At the PBE0-D3(BJ)/SMD//B3LYP-D4 level, the aqueous cleavage of the Al-O bond of Al(OH)2(H2O)-OSi(OH)3 (a cluster model of a silicate of Al) by water (helped by NH3) (3 more waters included explicitly, 1 mol dm⁻³ etchant, proceeds by hydrolysis) (remark: this method missed its lab check; the change with temperature is unreliable; the metal has fewer neighbors than in many solids, so may react far more easily than its film; the metal may hold too few waters; ωB97M-V's barriers on metals are below measured ones; forms with a further bridge, which can be much lower, were left out) shows a log10 of the Eyring rate per bond in s⁻¹ (80 °C, 1 mol/L of etchant) of 1.9. At the r²SCAN level, W (tungsten) (Pm3̄n) (A15-type structure, tensile axis [100], uniaxial stress state) shows a transverse strain (along [010], at 1% tensile strain) of -0.2 %, a transverse strain (along [010], at 2.5% tensile strain) of -0.5 %, a transverse strain (along [010], at 5% tensile strain) of -0.9 %, a transverse strain (along [010], at 7.5% tensile strain) of -1.4 %, a transverse strain (along [010], at 10% tensile strain) of -1.8 % and a transverse strain (along [010], at 12.5% tensile strain) of -2.4 %. At the HSE06 ΔSCF on r2SCAN+rVV10 geometries level, a Cl atom (bonded to Ga of the surface; accepting an H bond from O) of reacted TaCl5 (split into Cl4Ta (on In and O) and Cl (on Ga)) on amorphous InGaZnO4 with 6.9 OH per nm² (coverage 0.86 per nm²) (remark: not checked against measurements; one small patch, and a learned potential made the glass; the surface is metastable, as it has a lower form; other products may be lower) shows a core-level Cl 2p3/2 binding-energy shift (relative to Cl bonded to Ta in gaseous TaCl5, a mean over 5 such atoms) of -3.12 eV. According to harmonic transition-state theory on RPBE//rev-vdW-DF2, the reaction Hf(cyclo[CCHCHCHCH])Cp(NH)* → HfCp(NH)* + cyclo[CCHCHCHCH]* on Hf/N-terminated HfN(100) has a log10 of the forward rate constant in s⁻¹ (200 °C) of 1.9, a log10 of the forward rate constant in s⁻¹ (300 °C) of 3.7, a log10 of the forward rate constant in s⁻¹ (400 °C) of 5.0 and a log10 of the backward rate constant in s⁻¹ (300 °C, per site at unit coverages) of 11.0. According to ωB97X-D3(BJ), gaseous P(NH2)(NHtBu)2⁺ (doublet, cation of: aminobis(tert-butylamino)phosphine) has a shortest P-N distance (center to ligand) of 1.634 Å, a longest P-N distance (center to ligand) of 1.646 Å, a smallest N-P-N angle of 107 degrees and a largest N-P-N angle of 109 degrees. At the r²SCAN level, vacancy-mediated Rh diffusion in Ru₂Al₃ (I4/mmm) (occupying the Ru lattice site, associated with a missing Ru atom) (remark: not checked against measurements) shows a solute-vacancy binding energy (positive if they attract) of 0.07 eV. According to binary-encounter-Bethe (BEB) theory on G0W0 levels//ωB97X-D3(BJ), gaseous PbI2 (name: lead diiodide) (remark: not checked against measurements; too low, as an outer core shell is left out) has a total electron-impact ionization cross section at 10 eV of 0.524 Å², a total electron-impact ionization cross section at 12 eV of 2.94 Å², a total electron-impact ionization cross section at 15 eV of 6.40 Å², a total electron-impact ionization cross section at 20 eV of 10.5 Å², a total electron-impact ionization cross section at 30 eV of 14.8 Å² and a total electron-impact ionization cross section at 50 eV of 16.6 Å². At the rev-vdW-DF2 level, HCOOH adsorbed on bare Ti(0001) (coverage 0.84 per nm², intact) (remark: the program warned about an electronic state; at best metastable, as a reacted form is lower in r2SCAN+rVV10) shows a shortest bond from adsorbate O to surface Ti of 2.06 Å.